* Al(N(CH3)2)(iPr-amd) adsorbed on Al/Ni-terminated NiAl(110), iPr-amd: N,N'-diisopropylacetamidinate: rev-vdW-DF2 d(Al_ads–Ni_surf), shortest 2.37 Å, minimum Al(ads)-Al(surf) bond distance 2.86 Å, d(N_ads–Al_surf), shortest 2.05 Å, Al–C bond length in the adsorbate 2.37 Å, largest C-C bond length inside the adsorbate 1.53 Å, longest Al–N bond in the adsorbed species 1.96 Å